DFT results

PBEsol gives BaSrZrTiO6 (Pmm2, No. 25) a CBM effective mass of 0.65 m0.
MS2 gives the (11-20) face of CuPt-ordered GaAlAs2 (4.1 Å film) (remark: doubtful: it includes the strain energy of another functional's geometry) a surface formation energy of 0.65 J/m².
PBEsol predicts that Al2Ni (P-3m1, No. 164) has a formation enthalpy of -0.31 eV/atom.
PET-MAD-S 1.6 (machine-learned potential) gives Sb4As2PNF2 (Cm, No. 8) a GH of 12.94 GPa, a VRH-averaged elastic modulus E of 31.46 GPa and a Γ-point frequency of the computational cell's topmost phonon branch of 561.8 cm-1.